TiTa3C2 (P21/c) was studied in DFT (r2SCAN), where its bulk modulus equals 248 GPa. Hf2OsZn (P4/mmm) was studied in DFT (r2SCAN), where its bulk modulus equals 172 GPa.